We ran rev-vdW-DF2 on the adsorbed Ta(NH3)I4 species on the N-terminated (10-11) facet of ε-phase TaN (remark: this method missed its lab check; some starts fell apart, so it may be short-lived) and found that its formation energy taking Ta(s), HI(g), NH3(g) and H2(g) as the reference states is -8.66 eV.
When Ru(CH3NC(CH3)NCH2)(Me-amd) adsorbed on Ru(10-11) (Me-amd: N,N'-dimethylacetamidinate) is calculated with RPBE//rev-vdW-DF2 (remark: the same calculation in rev-vdW-DF2 missed its lab check), the formation energy taking Ru(s), CH4(g), NH3(g) and H2(g) as the reference states is 10.66 eV.
We ran HSE06 on a-InGaZnO (In:Ga:Zn = 1:1:2) with one O atom replaced by F (O site, d(O–Ga) = 1.79, 1.85 Å and d(O–Zn) = 1.94 Å in the pristine structure, EF = E_CBM, chemical potentials from ½F2 and ½O2) (remark: a learned potential made the glass; not checked against measurements; one site in one model) and found that its formation energy in charge state +1 is -0.45 eV and its formation energy in charge state -1 is 1.04 eV.
When MoO2(CH3)Cl adsorbed on Mo(111) is calculated with optB88-vdW//rev-vdW-DF2 (remark: the same calculation in rev-vdW-DF2 missed its lab check; some starts fell apart, so it may be short-lived), the formation energy with Mo(s), CH4(g), HCl(g), H2O(g) and H2(g) as reference species is -5.01 eV.